Formula & Symmetry & Method & Result \\
\hline
NaTl2InCl4 & #10 & r2SCAN+rVV10 & mean Bader charge (Na) 0.89 e; mean Bader charge (Tl) 0.72 e; mean Bader charge (In) 0.78 e; mean Bader charge (Cl) -0.78 e \\
CaSc4Al5 & #123 & r²SCAN & plasma frequency 3.24 eV; rms Fermi velocity 4.40 ×10⁵ m/s; resistivity times mean free path 22.0 ×10⁻¹⁶ Ω m²; lowest plasma frequency 1.96 eV; highest plasma frequency 3.72 eV; resistivity times mean free path along best axis 16.7 ×10⁻¹⁶ Ω m² \\
PtSbSe & #31 & r²SCAN & volume 23 Å³ per atom \\
Cs2AgVBr6 & #225 & r2SCAN+U+rVV10 & theoretical least direct gap 1.48 eV \\